formula	space group	case	method	remark	result
tetragonal ordered CdSe0.5Te0.5	No. 115	-	PBEsol+D3(BJ)	-	volume 29.8 Å³ per atom
rhombohedral CuGaSi2O6	No. 146	pressurized to 10 GPa	TASK	-	electron effective mass m* 0.43 m_0
tetragonal Ca2NiLi3Ga4	No. 115	-	MACE-MPA-0 (machine-learned potential)	without LO-TO splitting	highest Γ-point phonon frequency 434 cm^-1
tetragonal ZrRhAl5	No. 123	-2.4% (100) biaxial strain	SevenNet-l3i5 (machine-learned potential)	-	strain energy 12.55 meV per atom; mean in-plane normal stress in the tension-positive convention -5.001 GPa
orthorhombic TiWO5	No. 26	ε_[100] = +1.5%, uniaxial	PBEsol	doubtful	direction-averaged hole mass mh (harmonic mean) 4.648 m_0
monoclinic Ge6SSe2Te3	No. 12	-	LDA	doubtful: it includes the strain energy of another functional's geometry	ΔEf -0.16 eV atom⁻¹
trigonal In2Al4As3Bi3	No. 156	-	vdW-DF2	-	isotropic shear modulus μ (Hill approximation) 18.61 GPa; modulus of elasticity (Hill average) 47.52 GPa; C11 61.79 GPa; C12 24.26 GPa; C13 19.36 GPa; C33 69.29 GPa
monoclinic copper germanium sulfide	-	-	r²SCAN	-	median photon energy of the optical transitions 3.433 eV; total energy with respect to the Imm2-ordered phase -2.436 meV per atom